Computed values

Compound; Case; Method; Remark; ΔEB(Ti 2p3/2) relative to the substrate line [eV]
bare C54-TiSi2(001); "surface Ti atom (bonded to 8 Si, and to P of the adsorbate; level with the adsorbate-free surface's top heavy atom) beside intact adsorbed PH3, coverage 0.64 per nm²"; PBEsol ΔSCF on r²SCAN+rVV10 geometries; "its lab check passed, but had no case like this; the thin slab distorts; the surface is metastable, as it has a lower form; at best metastable, as a reacted form is lower"; 0.33